Simulation summary

At the DFT-r2SCAN level, SnGe$_{5}$Si$_{2}$ [P3m1, trigonal] (uniaxially strained by -1.5% along [0001]) shows a mean transverse strain ε$_{trans}$ of 0.231 %.
According to DFT-PBEsol, GeSi$_{2}$C$_{2}$Sn [P3m1, trigonal] (uniaxially strained by +0.8% along [11-20]) has a mean transverse strain ε$_{trans}$ of -0.206 %.